DFT results

Task: estimate the harmonic transition-state theory on optB88-vdW//rev-vdW-DF2 result for the splitting of SiH3N(CH3)2* into N(CH3)2* and SiH3* on the CoSi2(111) surface with silicon as the outermost layer (remark: the same calculation in rev-vdW-DF2 missed its lab check on barriers; the surface itself rearranges; only an estimate, as no saddle converged).
Answer: log10 of the forward rate constant in s⁻¹ (200 °C) 5.5, log10 of the forward rate constant in s⁻¹ (300 °C) 6.8, log10 of the forward rate constant in s⁻¹ (400 °C) 7.7, log10 of the backward rate constant in s⁻¹ (300 °C, per site at unit coverages) 2.9 and log10 of the reaction probability per collision from the gas (300 °C) -3.0

Q: What does harmonic transition-state theory on r²SCAN+rVV10//rev-vdW-DF2 give for the reaction cyclo[CH2CH2CH2CH2CH2CH]* → cyclo[CH2CH2CH2CH2CHCH]* + H* on Mo(111) (remark: the same calculation in rev-vdW-DF2 missed its lab check on barriers)?
A: The log10 of the forward rate constant in s⁻¹ (200 °C) is 10.0, the log10 of the forward rate constant in s⁻¹ (300 °C) is 10.5, the log10 of the forward rate constant in s⁻¹ (400 °C) is 11.0 and the log10 of the backward rate constant in s⁻¹ (300 °C, per site at unit coverages) is 5.1.

Q: What does harmonic transition-state theory on rev-vdW-DF2 give for the reaction Zn(C2H5)(hfac)* → Zn(C2H5)* + hfac* on Rh(111) (hfac: hexafluoroacetylacetonate) (remark: this method missed its lab check on barriers)?
A: The log10 of the forward rate constant in s⁻¹ (200 °C) is 10.9, the log10 of the forward rate constant in s⁻¹ (300 °C) is 11.3, the log10 of the forward rate constant in s⁻¹ (400 °C) is 11.5, the log10 of the backward rate constant in s⁻¹ (300 °C, per site at unit coverages) is 11.5 and the log10 of the reaction probability per collision from the gas (300 °C) is 0.0.

Q: What does harmonic transition-state theory on rev-vdW-DF2 give for the reaction AlH2F* → AlHF* + H* on W(110) (remark: this method missed its lab check on barriers; no saddle, as the path falls straight to the products)?
A: The log10 of the forward rate constant in s⁻¹ (200 °C) is 13.0, the log10 of the forward rate constant in s⁻¹ (300 °C) is 13.1, the log10 of the forward rate constant in s⁻¹ (400 °C) is 13.1, the log10 of the backward rate constant in s⁻¹ (300 °C, per site at unit coverages) is 11.6 and the log10 of the reaction probability per collision from the gas (300 °C) is 0.0.

Task: estimate the harmonic transition-state theory on RPBE//rev-vdW-DF2 result for the reaction Mo(NH3)Cl5* → Mo(NH3)Cl4* + Cl* on Mo/N-terminated β-Mo2N(001) (remark: further bonds break past the saddle).
Answer: log10 of the forward rate constant in s⁻¹ (200 °C) 3.2, log10 of the forward rate constant in s⁻¹ (300 °C) 4.8, log10 of the forward rate constant in s⁻¹ (400 °C) 6.0 and log10 of the backward rate constant in s⁻¹ (300 °C, per site at unit coverages) -16.1

Task: estimate the harmonic transition-state theory on rev-vdW-DF2 result for the reaction RuO(MeCp)* → Ru(MeCp)* + O* on Ru(0001) (remark: this method missed its lab check on barriers).
Answer: log10 of the forward rate constant in s⁻¹ (200 °C) 11.1, log10 of the forward rate constant in s⁻¹ (300 °C) 11.4, log10 of the forward rate constant in s⁻¹ (400 °C) 11.6 and log10 of the backward rate constant in s⁻¹ (300 °C, per site at unit coverages) 5.5

Q: What does harmonic transition-state theory on rev-vdW-DF2 give for the reaction Ti(N(CH3)2)2(NH3)Cl* → Ti(N(CH3)2)2(HCl)(NH2)* on N/Ti-terminated TiN(100) (remark: this method missed its lab check on barriers)?
A: The log10 of the forward rate constant in s⁻¹ (200 °C) is -2.5, the log10 of the forward rate constant in s⁻¹ (300 °C) is 0.4 and the log10 of the forward rate constant in s⁻¹ (400 °C) is 2.4.

Q: What does harmonic transition-state theory on optB88-vdW//rev-vdW-DF2 give for the reaction WO2Cl2* + SiH3* → WO2Cl* + SiH3Cl* on Si-terminated tetragonal WSi2(112) (remark: the same calculation in rev-vdW-DF2 missed its lab check on barriers)?
A: The log10 of the forward rate constant in s⁻¹ (200 °C, per site at unit coverages) is -0.3, the log10 of the forward rate constant in s⁻¹ (300 °C, per site at unit coverages) is 1.8, the log10 of the forward rate constant in s⁻¹ (400 °C, per site at unit coverages) is 3.4 and the log10 of the backward rate constant in s⁻¹ (300 °C, per site at unit coverages) is 5.5.

Task: estimate the harmonic transition-state theory on RPBE//rev-vdW-DF2 result for Si3H8* → SiH3SiH2SiH2* + H* on the Si-terminated C54-TiSi2(111) surface (remark: it probably has a faster way to split; the reactant is unbound in this method, so this means little).
Answer: log10 of the forward rate constant in s⁻¹ (200 °C) 11.7, log10 of the forward rate constant in s⁻¹ (300 °C) 11.9 and log10 of the forward rate constant in s⁻¹ (400 °C) 12.1

Task: estimate the harmonic transition-state theory on RPBE//rev-vdW-DF2 result for the reaction Ir(MeCp)(chd)* + O* → Ir(MeCp)* + cyclo[CH(O)CHCH2CH2CHCH]* on Ir(111) (chd: 1,3-cyclohexadiene) (remark: the path may rise further; only an estimate, as no saddle converged).
Answer: log10 of the forward rate constant in s⁻¹ (200 °C, per site at unit coverages) 1.8, log10 of the forward rate constant in s⁻¹ (300 °C, per site at unit coverages) 3.9, log10 of the forward rate constant in s⁻¹ (400 °C, per site at unit coverages) 5.3 and log10 of the backward rate constant in s⁻¹ (300 °C, per site at unit coverages) -12.1

Task: estimate the harmonic transition-state theory on RPBE//rev-vdW-DF2 result for the reaction SiCl2OCH(CH2N(CH3)2)(CH3)* → SiClOCH(CH2N(CH3)2)(CH3)* + Cl* on Ni/Si-terminated NiSi(111).
Answer: log10 of the forward rate constant in s⁻¹ (200 °C) 11.3, log10 of the forward rate constant in s⁻¹ (300 °C) 11.6, log10 of the forward rate constant in s⁻¹ (400 °C) 11.8 and log10 of the backward rate constant in s⁻¹ (300 °C, per site at unit coverages) 5.6

Task: estimate the harmonic transition-state theory on rev-vdW-DF2 result for the reaction Rh(CH2CHCH2)* → Rh* + CH2CHCH2* on Si-terminated MnP-type RhSi(011) (axes b < a < c) (remark: this method missed its lab check on barriers; no saddle was found on the path).
Answer: log10 of the forward rate constant in s⁻¹ (200 °C) 1.8, log10 of the forward rate constant in s⁻¹ (300 °C) 3.8, log10 of the forward rate constant in s⁻¹ (400 °C) 5.1 and log10 of the backward rate constant in s⁻¹ (300 °C, per site at unit coverages) 10.7

Task: estimate the harmonic transition-state theory on r²SCAN+rVV10//rev-vdW-DF2 result for the reaction cyclo[CH(SiCl)CHCHCHCH]* → (Cp)* + SiCl* on Si-terminated tetragonal MoSi2(112) (remark: the same calculation in rev-vdW-DF2 missed its lab check on barriers; the surface itself rearranges).
Answer: log10 of the forward rate constant in s⁻¹ (200 °C) 4.4, log10 of the forward rate constant in s⁻¹ (300 °C) 6.1 and log10 of the forward rate constant in s⁻¹ (400 °C) 7.3

Q: What does harmonic transition-state theory on RPBE//rev-vdW-DF2 give for the reaction Al(Me-amd)Cl2* → AlCl2* + Me-amd* on Al-terminated RuAl(100) (Me-amd: N,N'-dimethylacetamidinate)?
A: The log10 of the forward rate constant in s⁻¹ (200 °C) is 1.0, the log10 of the forward rate constant in s⁻¹ (300 °C) is 3.3, the log10 of the forward rate constant in s⁻¹ (400 °C) is 4.9, the log10 of the backward rate constant in s⁻¹ (300 °C, per site at unit coverages) is 3.5 and the log10 of the reaction probability per collision from the gas (300 °C) is -10.2.

Task: estimate the harmonic transition-state theory on rev-vdW-DF2 result for the reaction CH3NCHO* → CH3NCO* + H* on Cu(111) (remark: this method missed its lab check on barriers).
Answer: log10 of the forward rate constant in s⁻¹ (200 °C) 0.8, log10 of the forward rate constant in s⁻¹ (300 °C) 3.0, log10 of the forward rate constant in s⁻¹ (400 °C) 4.6 and log10 of the backward rate constant in s⁻¹ (300 °C, per site at unit coverages) 9.1

Q: What does harmonic transition-state theory on rev-vdW-DF2 give for the reaction Al(C2H5)Br* → Al(C2H5)* + Br* on Al/Sc-terminated Al3Sc(111) (remark: this method missed its lab check on barriers)?
A: The log10 of the forward rate constant in s⁻¹ (200 °C) is 11.4, the log10 of the forward rate constant in s⁻¹ (300 °C) is 11.6, the log10 of the forward rate constant in s⁻¹ (400 °C) is 11.7 and the log10 of the backward rate constant in s⁻¹ (300 °C, per site at unit coverages) is 11.1.

Task: estimate the harmonic transition-state theory on RPBE//rev-vdW-DF2 result for the reaction iPr-dad* → CH3CH(CH3)NCHCHNC(CH3)CH3* + H* on Al/Ni-terminated NiAl(110) (iPr-dad: 1,4-diisopropyl-1,4-diazabutadiene).
Answer: log10 of the forward rate constant in s⁻¹ (200 °C) 4.4, log10 of the forward rate constant in s⁻¹ (300 °C) 5.9, log10 of the forward rate constant in s⁻¹ (400 °C) 6.9, log10 of the backward rate constant in s⁻¹ (300 °C, per site at unit coverages) 6.6 and log10 of the reaction probability per collision from the gas (300 °C) -14.2